Calculations on Ta2Nb4VN7 (space group P-6m2, no. 187) with mBEEF yield a computed HOMO-LUMO gap of 0.000 eV.